First-principles data

| compound | space group | case | theory | result |
|---|---|---|---|---|
| Se4 Sn1 Zr1 | Imm2 | sheet, 1 layer | r2SCAN+rVV10 | mean nearest-neighbour distance 2.587 angstrom; thickness t measured between outermost atomic centres 4.387 angstrom; a 3.790 angstrom; unit-cell parameter b 5.610 angstrom |
| LaAuSn | P63mc | (11-20) surface, 9.5 Å film | GGA-PBEsol | mean nearest-neighbour distance 2.859 angstrom; extent of the slab's atomic coordinates along the surface normal 7.487 angstrom; minimum atomic pair distance r_min 2.799 angstrom |
| Al2MoO6 | P42/mnm | (001) surface, 8.6 Å film | HSE | mean nearest-neighbour distance 1.801 angstrom; extent of the slab's atomic coordinates along the surface normal 7.096 angstrom; minimum atomic pair distance r_min 1.733 angstrom |
| Al6 Ge2 Rh1(10-10) slab | P-62m | 17.5 Å film | r²SCAN | mean nearest-neighbour distance 2.530 angstrom; extent of the slab's atomic coordinates along the surface normal 15.93 angstrom; minimum atomic pair distance r_min 2.468 angstrom |
| Cu2 Si2 Y1 | - | (100) film, about 8 Å thick, with Au for the outermost Cu | GGA-PBEsol | mean nearest-neighbour distance 2.464 angstrom; thickness t measured between outermost atomic centres 6.429 angstrom; nearest-neighbor distance between a substituted site and the rest of the film 2.386 angstrom |
| ordered Cd0.8Hg0.2Te(010) slab | Cm | 9.2 Å film | HSE | mean nearest-neighbour distance 2.786 angstrom; extent of the slab's atomic coordinates along the surface normal 7.457 angstrom; minimum atomic pair distance r_min 2.776 angstrom |
| Au2 Gd1 Si2(100) slab | I4/mmm | 6.3 Å film | GGA-PBEsol | mean nearest-neighbour distance 2.572 angstrom; extent of the slab's atomic coordinates along the surface normal 4.603 angstrom; minimum atomic pair distance r_min 2.364 angstrom |
| Ru2 V5(001) slab | C2/m | 13.1 Å film | r²SCAN | mean nearest-neighbour distance 2.500 angstrom; extent of the slab's atomic coordinates along the surface normal 11.80 angstrom; minimum atomic pair distance r_min 2.403 angstrom |
| Ga4 Sc1 Ta2(101) slab | I4/mmm | 4.2 Å film | r²SCAN | mean nearest-neighbour distance 2.646 angstrom; extent of the slab's atomic coordinates along the surface normal 2.432 angstrom; minimum atomic pair distance r_min 2.530 angstrom |
| Ni2Cu4Al | R3m | (11-20) surface, 5.1 Å film | r²SCAN | mean nearest-neighbour distance 2.395 angstrom; extent of the slab's atomic coordinates along the surface normal 4.301 angstrom; minimum atomic pair distance r_min 2.322 angstrom |
| Hf1 Ru1 Si1(010) slab | Pnma | 8.1 Å film | r²SCAN | mean nearest-neighbour distance 2.511 angstrom; extent of the slab's atomic coordinates along the surface normal 6.370 angstrom; minimum atomic pair distance r_min 2.401 angstrom |
| CoNiCu4 | R-3m | (11-20) surface, 5.7 Å film | GGA-PBEsol | mean nearest-neighbour distance 2.306 angstrom; extent of the slab's atomic coordinates along the surface normal 4.024 angstrom; minimum atomic pair distance r_min 2.281 angstrom |